Simulation summary

compound; space group; system; theory; remark; result
In2Al6As7Sb; P3m1; Si replacing Al (Si_Al) (site 1 of 6), 1 out of 18; r²SCAN+D3(BJ)-ATM; doubtful; "cell spin magnetic moment 0.234 Bohr magnetons; max. atomic spin moment m_s 0.046 Bohr magnetons"
galena (lead sulphide); Fm-3m; Rh replacing Pb (Rh_Pb), 1 out of 16; PBEsol+SOC; doubtful; "cell spin magnetic moment 0.883 Bohr magnetons; max. atomic spin moment m_s 0.287 Bohr magnetons; maximum absolute local orbital moment 0.069 Bohr magnetons"
MnSnSb2O8; Cmmm; neutral Mn-on-Sb antisite, 24-atom cell; HISS; not the ground state; "cell spin magnetic moment 12 Bohr magnetons; max. atomic spin moment m_s 4.152 Bohr magnetons"
Ga5Al3TeSe7; P3m1; Sb substituting for Se (site 4 of 7), 3.57% Sb; DD-RSH-CAM; doubtful; cell spin magnetic moment 1 Bohr magnetons